We ran r2SCAN on C54 TiSi2 with Si substituted on Ti sites at the (101) twin boundary (substituting on the most open Ti site, one antisite atom per 0.80 nm², with a the shortest axis and c the longest) (remark: not checked against measurements) and found that its ΔE_seg from a substitutional site in bulk TiSi2 (negative = attractive) is -0.54 eV.